Simulation summary

Formula  Space group  Case  Functional  Remark  Surface energy [J/m²]
TiSi(010)  Cmmm, no. 65  film thickness 16.5 Å  LDA (VWN)  doubtful: it includes the strain energy of another functional's geometry  1.50